{"compound": "Ru(0001), with a quarter layer of O in hcp hollows (2×2)", "system": "surface Ru atom (bonded to O and 9 Ru, and to Ru of the adsorbate; 1.1 Å below the adsorbate-free surface's top heavy atom) beside the adsorbed product of the step RuCp2 → Ru(C5H5)* + C5H5*, coverage 0.99 per nm²", "method": "RPBE ΔSCF on r2SCAN+rVV10 geometries", "remark": "its lab check passed, but had no case like this; the product may have lower forms", "Ru 3d5/2 core-level binding energy relative to EF (calibrated against one experimental peak) [eV]": 280.09, "Ru 3d5/2 chemical shift referenced to the substrate's own Ru 3d5/2 line [eV]": 0.10}